[DFT-r2SCAN] SrTe, thin (110)-oriented layer, about 9 Å thick, with Pb for the outermost Sr: electron affinity = 4.09 eV
[PBE+D3(BJ)] Ga₅InSeTe₅ (Cm, monoclinic), 2D form, 1 layer (remark: doubtful): electron affinity = 3.84 eV
[DFT-PBE] Si, (110) surface plane, 13.6 Å film, hydrogen-capped: electron affinity = 3.74 eV
[HSE06@PBE] Cd2HgTe3 (I-4m2), (100) surface, 7.1 Å film: electron affinity = 3.83 eV